Simulation summary

α-Nb2C (Pnma) by r²SCAN → DOS within ~0.4 eV of EF 0.366 states/eV per atom, Voigt–Reuss–Hill shear modulus 127.9 GPa, isotropic Young's modulus in the Voigt–Reuss–Hill (VRH) scheme 325.4 GPa, polycrystalline Poisson's ratio ν (Hill average) 0.272, speed of sound (longitudinal, polycrystalline) 7.245 km/s, aggregate shear-wave velocity VS 4.055 km/s
TiSn3S4Se4 (C2), neutral Se vacancy (site 1 of 2), 24-site supercell, all Δμ = 0 relative to the elemental phases by MS1 (remark: doubtful: it includes the strain energy of another functional's geometry) → E_f 1.0 eV